Simulation summary

r2SCAN gives a Zn atom (bonded to 4 O; 3.50 Å from the defect) at an O vacancy (charge +2; the missing O was bonded to 3 In and 1 Zn; nearest metals In at 2.1 Å, Zn at 2.2 Å, In at 2.4 Å, In at 2.9 Å and Ga at 3.0 Å) in non-crystalline InGaZnO4 (remark: not checked against measurements; a learned potential made the glass; without the cell's charged background, about 0.2 eV higher per unit of positive charge; with the core hole its sign may differ) an initial-state contribution to the Zn 1s binding energy shift from the average over Zn atoms in the defect-free film of 0.54 eV and a Zn 1s binding energy shift without final-state effects, relative to the same atom in the absence of the defect of 0.14 eV.